[rVV10] PbP (space group R3m): volume = 29.7 Å³ per atom
[DFT-PBEsol] InAlBSb3 (space group Pmn21): volume = 26.4 Å³ per atom